Simulation summary

O vacancy near the amorphous SiO2/amorphous InGaZnO4 interface, interface 2, depth 2.2 Å into a-InGaZnO4, CN(Ga) = 1, CN(Zn) = 2 / HSE06 hybrid DFT (remark: one site in one model; a metastable level; the glass itself may hold the carrier; this method missed its lab check) / Fermi level above the amorphous InGaZnO4 VBM at which charge states +1 and 0 have equal formation energy 2.10 eV / thermodynamic transition level (+1/0), energy below the conduction band minimum of amorphous InGaZnO4 0.53 eV / Fermi level above the amorphous SiO2 VBM at which charge states +1 and 0 have equal formation energy 3.26 eV / thermodynamic transition level (+1/0), energy below the conduction band minimum of amorphous SiO2 4.21 eV
an O vacancy near the interface of amorphous Al2O3 on amorphous InGaZnO4, 1.6 Å into the amorphous InGaZnO4 from interface 2 / TASK (remark: one site in one model; a metastable level in HSE06; the glass itself may hold the carrier; includes a wider rearrangement of the stack; the same calculation in HSE06 missed its lab check) / Fermi level above the amorphous InGaZnO4 VBM at which charge states +1 and 0 have equal formation energy 1.66 eV